Simulation summary

Calculations on tetragonal AuInSnTe₄ (space group I4̄, tetragonal) with MACE-MPA-0 (machine-learned potential) yield a C44 of 15.24 GPa, a Poisson's ratio (Voigt–Reuss–Hill average) of 0.303, a longitudinal wave speed cL in a polycrystal of 2.486 km/s, a polycrystalline transverse sound velocity of 1.321 km/s and a ΘD (elastic) of 133.8 K. Calculations on tetragonal HfCr₂In (space group P4/mmm, tetragonal) with PBEsol (remark: not the ground state) yield a C44 of 82.33 GPa, a largest local spin magnetic moment μ_spin of 2.192 μB, a Poisson's ratio (Voigt–Reuss–Hill average) of 0.290, a longitudinal wave speed cL in a polycrystal of 4.477 km/s, a polycrystalline transverse sound velocity of 2.436 km/s and a ΘD (elastic) of 318.9 K. Calculations on rhombohedral RbBiS₂ (space group R3̄m, rhombohedral) with PET-OMat-S (machine-learned potential) yield a C44 of 22.46 GPa, a Poisson's ratio (Voigt–Reuss–Hill average) of 0.260, a longitudinal wave speed cL in a polycrystal of 3.612 km/s, a polycrystalline transverse sound velocity of 2.056 km/s and a ΘD (elastic) of 220.4 K. With PET-OMat-S (machine-learned potential), we obtain for rhombohedral LaPdCuGa (space group R3m, rhombohedral) a C44 of 19.62 GPa, a Poisson's ratio (Voigt–Reuss–Hill average) of 0.340, a longitudinal wave speed cL in a polycrystal of 3.788 km/s, a polycrystalline transverse sound velocity of 1.867 km/s and a ΘD (elastic) of 227.9 K. With MACE-MPA-0 (machine-learned potential), we obtain for hexagonal CaZnPH (space group P6₃mc, hexagonal) a C44 of 46.18 GPa, a Poisson's ratio (Voigt–Reuss–Hill average) of 0.212, a longitudinal wave speed cL in a polycrystal of 6.088 km/s, a polycrystalline transverse sound velocity of 3.680 km/s and a ΘD (elastic) of 473.2 K. With PET-OMat-S (machine-learned potential), we obtain for trigonal MoInO₄ (space group P3̄m1, trigonal) a C44 of 12.32 GPa, a Poisson's ratio (Voigt–Reuss–Hill average) of 0.288, a longitudinal wave speed cL in a polycrystal of 3.640 km/s, a polycrystalline transverse sound velocity of 1.986 km/s and a ΘD (elastic) of 247.4 K. With MACE-MPA-0 (machine-learned potential), we obtain for tetragonal Sr₂Rh₄NiBi₃ (space group P4̄m2, tetragonal) a C44 of 20.92 GPa, a Poisson's ratio (Voigt–Reuss–Hill average) of 0.396, a longitudinal wave speed cL in a polycrystal of 3.189 km/s, a polycrystalline transverse sound velocity of 1.321 km/s and a ΘD (elastic) of 157.6 K. With PET-OMat-S (machine-learned potential), we obtain for tetragonal CrZn₃ (space group I4/mmm, tetragonal) a C44 of 67.96 GPa, a Poisson's ratio (Voigt–Reuss–Hill average) of 0.249, a longitudinal wave speed cL in a polycrystal of 4.222 km/s, a polycrystalline transverse sound velocity of 2.440 km/s and a ΘD (elastic) of 331.5 K. With r2SCAN, we obtain for Mo2Co3Si (space group P63/mmc) a C44 of 137.6 GPa, a Poisson's ratio (Voigt–Reuss–Hill average) of 0.263, a longitudinal wave speed cL in a polycrystal of 7.366 km/s, a polycrystalline transverse sound velocity of 4.177 km/s and a ΘD (elastic) of 607.1 K. With HSE06, we obtain for cubic Au₂Se (space group Pn3̄m, cubic) a C44 of 5.97 GPa, a Poisson's ratio (Voigt–Reuss–Hill average) of 0.461, a longitudinal wave speed cL in a polycrystal of 2.681 km/s, a polycrystalline transverse sound velocity of 0.725 km/s and a ΘD (elastic) of 80.40 K. With PET-OMat-S (machine-learned potential), we obtain for hexagonal Nb₆FeAl₂ (space group P6̄2m, hexagonal) a C44 of 76.40 GPa, a Poisson's ratio (Voigt–Reuss–Hill average) of 0.320, a longitudinal wave speed cL in a polycrystal of 5.962 km/s, a polycrystalline transverse sound velocity of 3.065 km/s and a ΘD (elastic) of 396.7 K. With MACE-MPA-0 (machine-learned potential), we obtain for tetragonal ErSb₂O₄Cl (space group P4/mmm, tetragonal) a C44 of 26.56 GPa, a Poisson's ratio (Voigt–Reuss–Hill average) of 0.284, a longitudinal wave speed cL in a polycrystal of 4.655 km/s, a polycrystalline transverse sound velocity of 2.555 km/s and a ΘD (elastic) of 340.8 K. With SevenNet-0 (machine-learned potential), we obtain for rhombohedral ordered Zn₀.₇₅Hg₀.₂₅S₀.₅Se₀.₅ (space group R3m, rhombohedral) a C44 of 17.91 GPa, a Poisson's ratio (Voigt–Reuss–Hill average) of 0.337, a longitudinal wave speed cL in a polycrystal of 3.919 km/s, a polycrystalline transverse sound velocity of 1.942 km/s and a ΘD (elastic) of 226.4 K. With SevenNet-l3i5 (machine-learned potential), we obtain for tetragonal RuMn₂Al₃ (space group P4/mmm, tetragonal) a C44 of 88.54 GPa, a Poisson's ratio (Voigt–Reuss–Hill average) of 0.290, a longitudinal wave speed cL in a polycrystal of 5.974 km/s, a polycrystalline transverse sound velocity of 3.248 km/s and a ΘD (elastic) of 457.8 K. Calculations on tetragonal Ta₃Pd₂ (space group I4/mmm, tetragonal) with PET-OMAD-S (machine-learned potential) yield a C44 of 82.49 GPa and a Poisson's ratio (Voigt–Reuss–Hill average) of 0.367. With MACE-MPA-0 (machine-learned potential), we obtain for trigonal Nb₅Mo (space group P3̄m1, trigonal) a C44 of 66.51 GPa, a Poisson's ratio (Voigt–Reuss–Hill average) of 0.418, a longitudinal wave speed cL in a polycrystal of 5.261 km/s, a polycrystalline transverse sound velocity of 1.970 km/s and a ΘD (elastic) of 255.4 K. With MACE-MPA-0 (machine-learned potential), we obtain for tetragonal Mn₇PdN₂ (space group P4/mmm, tetragonal) (remark: not the ground state) a C44 of 97.84 GPa, a Poisson's ratio (Voigt–Reuss–Hill average) of 0.240, a longitudinal wave speed cL in a polycrystal of 5.972 km/s, a polycrystalline transverse sound velocity of 3.495 km/s and a ΘD (elastic) of 518.8 K. Calculations on rhombohedral Cd₄Hg₃S₆Se (space group R3m, rhombohedral) with Stillinger-Weber (force field) yield a C44 of 28.63 GPa, a Poisson's ratio (Voigt–Reuss–Hill average) of 0.283, a longitudinal wave speed cL in a polycrystal of 4.120 km/s, a polycrystalline transverse sound velocity of 2.268 km/s and a ΘD (elastic) of 256.2 K. Calculations on tetragonal Ti₂PtNiCu₂Al₂ (space group P4̄m2, tetragonal) with SevenNet-l3i5 (machine-learned potential) yield a C44 of 57.85 GPa, a Poisson's ratio (Voigt–Reuss–Hill average) of 0.414, a longitudinal wave speed cL in a polycrystal of 4.868 km/s, a polycrystalline transverse sound velocity of 1.862 km/s and a ΘD (elastic) of 263.0 K. Calculations on InGa2Al3Sb6 (space group R3) with PET-MAD-S 1.6+D3(BJ) (machine-learned potential) yield a C44 of 21.99 GPa, a Poisson's ratio (Voigt–Reuss–Hill average) of 0.274, a Vickers hardness (empirical model) of 4.050 GPa, a longitudinal wave speed cL in a polycrystal of 4.165 km/s, a polycrystalline transverse sound velocity of 2.322 km/s and a ΘD (elastic) of 248.7 K. With GFN1-xTB (tight binding), we obtain for tetragonal In₄P₃Bi (space group I4̄2m, tetragonal) a C44 of 26.98 GPa, a Poisson's ratio (Voigt–Reuss–Hill average) of 0.337, a longitudinal wave speed cL in a polycrystal of 4.028 km/s, a polycrystalline transverse sound velocity of 1.995 km/s and a ΘD (elastic) of 214.9 K. With MACE-MPA-0 (machine-learned potential), we obtain for trigonal Mg₆Ni₂Ag (space group P3̄m1, trigonal) (in the Mg₆Ir₂Ag lattice) a C44 of 15.83 GPa, a Poisson's ratio (Voigt–Reuss–Hill average) of 0.355, a longitudinal wave speed cL in a polycrystal of 4.768 km/s, a polycrystalline transverse sound velocity of 2.262 km/s and a ΘD (elastic) of 292.6 K. With MACE-MPA-0 (machine-learned potential), we obtain for hexagonal W₃Co₂Cu₃ (space group P6̄2m, hexagonal) a C44 of 82.02 GPa, a Poisson's ratio (Voigt–Reuss–Hill average) of 0.364, a longitudinal wave speed cL in a polycrystal of 4.775 km/s, a polycrystalline transverse sound velocity of 2.208 km/s and a ΘD (elastic) of 312.2 K. With MACE-MPA-0 (machine-learned potential), we obtain for trigonal SnPd₂Te₃Se₃ (space group P3m1, trigonal) a C44 of 10.35 GPa, a Poisson's ratio (Voigt–Reuss–Hill average) of 0.302, a longitudinal wave speed cL in a polycrystal of 2.660 km/s, a polycrystalline transverse sound velocity of 1.417 km/s and a ΘD (elastic) of 160.2 K.